DFT results

[r2SCAN] YPt2Li (I4/mmm), on the lattice of YPt2Cu: phonon-limited resistivity at 300 K = 19.1 μΩ cm